First-principles data

| Compound | Symmetry | Case | Method | Result |
|---|---|---|---|---|
| tetragonal YPt5As (yttrium platinum arsenide) | P4/mmm, no. 123 | - | PBEsol | N(E) within ~0.4 eV of EF 0.255 states/eV per atom |
| ZrTiI4 (zirconium titanium iodide) | - | sheet | HISS | ionization energy 4.42 eV |
| BaRh2Zn | R3m | (11-20) surface, 6.6 Å film | PBEsol | N(E) within ~0.2 eV of EF 1.043 states/eV per atom |
| Ba3IrC3N3 | P63/m | (0001) surface, 5.7 Å film | PBEsol | ionization energy 2.16 eV |